Compound  Space group  Method  Computed energy band gap [eV]
Y2ScCu3  P4/mmm  SG4  0.00
Nb₂PbBa₂O₈  R-3m, #166  sX-LDA  4.28